DFT results

amine-functionalized monoclinic HfO2(001) bearing 3.8 bridging NH2 and 3.8 bridging OH groups per square nanometer, O atom (bonded to H and O; accepting an H bond from N, donating an H bond to O) of intact adsorbed H2O2, surface concentration Γ = 0.95 nm⁻² by PBEsol ΔSCF on r2SCAN+rVV10 geometries (remark: its lab check passed, but had no case like this; the surface is metastable, as it has a lower form; less sure, as electrons probably drifted into a level that the hole pulls down) → core-level O 1s binding energy (from the vacuum level of the adsorbate-free surface, calibrated to one measured line) 537.65 eV, core-level O 1s binding-energy shift (relative to the substrate's own line) 2.84 eV
low-cristobalite SiO2(101) carrying 4.9 single (Q³) SiOH groups per 100 Å², reaction O-SiH3* + H2Se → O-SiH2(SeH)* + H2 (co-reactant's ligand exchange; following O-H* + SiH3(NiPr2) → O-SiH3* + HNiPr2; the grafted Si is bonded to one O of the surface), lateral cell size 1.63 nm² by r2SCAN+rVV10 → H-H distance at the transition state (a bond that the reaction forms) 0.88 Å, Si-Se distance at the transition state (a bond that the reaction forms) 2.76 Å, Se-H distance at the transition state (a bond that the reaction breaks) 2.03 Å, Si-H distance at the transition state (a bond that the reaction breaks) 1.69 Å, lower bound on the transition state's imaginary frequency 609 cm-1